{"compound": "calcium tantalum oxide (CaTa2O6)", "space_group": "Fm-3m", "method": "DFT-HSE06", "computed min. direct gap [eV]": 3.464}
{"compound": "scandium silver bromide (ScAgBr4)", "space_group": "P2/m", "system": "-1.6% uniaxial strain along [001]", "method": "PBE+D3(BJ)", "length of lattice vector a [Å]": 6.224, "b-axis lattice constant [Å]": 3.908, "lattice parameter c [Å]": 6.894, "mass per unit volume [g/cm^3]": 4.680, "nearest-neighbor distance averaged over all atoms [Å]": 2.680, "minimum first-shell distance around Sc [Å]": 2.627}
{"compound": "Zn2GeSiN4", "space_group": "P21", "method": "HSE06@PBE", "computed min. direct gap [eV]": 4.183}
{"compound": "Li6O2ClBr", "space_group": "P4/mmm", "system": "-1% biaxial strain in the (001) plane", "method": "DFT (LDA)", "m_e* [m_0]": 0.41}